Computed values

one excess Cu atom in methyl-terminated silicate glass (SiCOH) having 2 methyl groups per 3 Si atoms, charge state +1, averaged over cells by RPA on r2SCAN's orbitals (remark: not checked against measurements; the glass is a bond-switching model; from 1 of 4 cells) -> change from r2SCAN in the barrier to migrate 10 Å from its lowest site 0.00 eV
an extra Cu atom in amorphous Si4O5N2, charge +1, mean over cells by RPA on r2SCAN's orbitals (remark: not checked against measurements; a learned potential made the glass; from 1 of 2 cells) -> change from r2SCAN in the barrier to migrate 10 Å from its lowest site -0.11 eV